DFT results

r2SCAN+D3(BJ)-ATM predicts that Si substituting for Al (site 1 of 2) in Al2TiO5 (space group Cmc21) (1 in 12) has a substitutional energy of 2.12 eV.
PET-OMAD-S (machine-learned potential) predicts that Ga substituting for Al in SrRhAl4Si2 (space group P4/mmm) (1 in 16) has a substitutional energy of 0.24 eV.
r2SCAN+D3(BJ)-ATM predicts that Ag substituting for Y in β-Y2Si2O7 (space group C2/m) (1 in 6) (remark: doubtful: it includes the strain energy of another functional's geometry) has a substitutional energy of 11.54 eV.
WC predicts that a Ti atom occupying an In lattice site in D022 Pd3In (1-in-8 replacement) (remark: doubtful: it includes the strain energy of another functional's geometry) has a substitutional energy of -0.55 eV.
HSE06 gives a Si atom occupying a Te lattice site in stannite-type Cu2HgSnTe4 (1-in-16 replacement) a substitutional energy of 2.47 eV.
WC predicts that a Cd atom occupying a Pd lattice site in tetragonal SrMgPdGe2 (strontium magnesium palladium germanide) (space group No. 119) (1-in-5 replacement) (remark: doubtful: it includes the strain energy of another functional's geometry) has a substitutional energy of 0.58 eV.
r²SCAN gives a Se atom occupying an As lattice site in orthorhombic Al4P2AsSb (space group No. 38) (1-in-6 replacement) (remark: doubtful) a substitutional energy of 0.42 eV.
optB88-vdW gives Na substituting for Ca in CaSnO3 (space group R-3) (1 in 8) (remark: doubtful: it includes the strain energy of another functional's geometry) a substitutional energy of 5.18 eV.
r²SCAN predicts that a Sb atom occupying a Ni lattice site (site 1 of 2) in rhombohedral caesium nickel fluoride (space group No. 160) (1-in-6 replacement) has a substitutional energy of 2.28 eV.
WC predicts that In substituting for Ga (next to 6 Ga, 6 Pd and 1 Pt) in PtPd3Ga4 (space group R3) (1 in 16) (remark: doubtful: it includes the strain energy of another functional's geometry) has a substitutional energy of 0.57 eV.
r²SCAN gives a Si atom occupying a Ge lattice site in tetragonal YPdZnGe2 (yttrium palladium zinc germanide) (space group No. 119) (1-in-10 replacement) a substitutional energy of -0.24 eV.
PBEsol predicts that an As atom occupying a Sb lattice site in orthorhombic YbCuSb (ytterbium copper antimonide) (space group No. 36) (1-in-8 replacement) (remark: doubtful: the cells may differ in a second way, such as a distortion that only some of them made, so their differences needn't come from the stated change) has a substitutional energy of -0.16 eV.
LDA gives a Te atom occupying a P lattice site in monoclinic ZnGePAs (space group No. 9) (1-in-8 replacement) (remark: doubtful: it includes the strain energy of another functional's geometry) a substitutional energy of 0.96 eV.
r²SCAN predicts that a Se atom occupying a B lattice site in Cr23C6-type Co20Al3B6 (1-in-6 replacement) has a substitutional energy of 2.17 eV.
PBEsol gives a Rb atom occupying a Ba lattice site in tetragonal BaPdAlSi2 (barium palladium aluminum silicide) (space group No. 119) (1-in-5 replacement) a substitutional energy of 2.22 eV.
mBEEF gives Si substituting for Al (14-fold site) in LaCr4Al8 (space group C2/m) (1 in 16) (remark: doubtful: it includes the strain energy of another functional's geometry) a substitutional energy of 0.13 eV.
HSE06 gives a Co atom occupying a Zn lattice site in chalcopyrite zinc germanium diphosphide (space group No. 122) (1-in-8 replacement) a substitutional energy of 0.05 eV.
MACE-MPA-0 (machine-learned potential) predicts that an Au atom occupying a Ca lattice site in orthorhombic CaGe2O5 (1-in-4 replacement) (remark: doubtful) has a substitutional energy of 8.66 eV.
HSE06 predicts that Sb substituting for Pb (site 1 of 2) in Pb3SnSe4 (space group Pmn21) (1 in 12) (remark: doubtful) has a substitutional energy of 1.60 eV.
r2SCAN-L predicts that a N atom occupying a S lattice site in cubic Zr2AgS4 (zirconium silver sulfide) (space group No. 227) (1-in-32 replacement) (remark: doubtful: it includes the strain energy of another functional's geometry) has a substitutional energy of 0.29 eV.
r²SCAN gives a Br atom occupying a S lattice site (site 5 of 5) in monoclinic Zr4S5SeTe2 (space group No. 6) (1-in-15 replacement) (remark: doubtful: it includes the strain energy of another functional's geometry) a substitutional energy of 0.18 eV.
LDA predicts that Ir substituting for Ga (site 1 of 2) in beta-Ga2Se3 (space group Cc) (1 in 12) (remark: doubtful: it includes the strain energy of another functional's geometry) has a substitutional energy of 3.63 eV.
SOGGA gives Pb substituting for In in Ti2In (space group I4/mmm) (1 in 9) (remark: doubtful: it includes the strain energy of another functional's geometry) a substitutional energy of 0.20 eV.
HSE06 gives a Ta atom occupying a Ti lattice site in layered perovskite distrontium titanate (1-in-9 replacement) a substitutional energy of 1.23 eV.
PET-OMAD-S (machine-learned potential) gives a Sb atom occupying a Te lattice site in trigonal HfTiSe3Te (space group No. 156) (1-in-4 replacement) (remark: doubtful: it includes the strain energy of another functional's geometry) a substitutional energy of 1.14 eV.
r²SCAN predicts that a La atom occupying a Ba lattice site (next to 4 Al and 8 Ga) in orthorhombic Ba-Ga-Al compound Ba2Ga3Al (space group No. 69) (1-in-8 replacement) has a substitutional energy of -0.34 eV.
LDA gives a Sn atom occupying a vanadium lattice site in tetragonal Ti-V-Mo compound TiVMo6 (space group No. 123) (1-in-4 replacement) (remark: doubtful: it includes the strain energy of another functional's geometry) a substitutional energy of 1.33 eV.
r²SCAN predicts that substitutional vanadium in body-centered tetragonal indium metal (1-in-32 replacement) (remark: doubtful) has a substitutional energy of 0.88 eV.
r²SCAN gives a Cu atom occupying a Pt lattice site in tetragonal Ir-Pt compound Ir3Pt (space group No. 139) (1-in-8 replacement) a substitutional energy of 0.12 eV.
HSE06 gives C substituting for N (next to 2 Al, 1 Ga and 3 Sc) in Sc2Ga3AlN6 (space group C2/m) (1 in 18) (remark: doubtful: it includes the strain energy of another functional's geometry) a substitutional energy of 4.43 eV.
PET-MAD-S 1.6 (machine-learned potential) predicts that Cu substituting for Pd (14-fold site) in Pd5AuIn3 (space group P63/mcm) (1 in 20) has a substitutional energy of 0.81 eV.
r²SCAN gives a Cd atom occupying a Sn lattice site (7-fold site) in orthorhombic Pt-Sn compound Pt3Sn2 (space group No. 63) (1-in-12 replacement) a substitutional energy of 0.97 eV.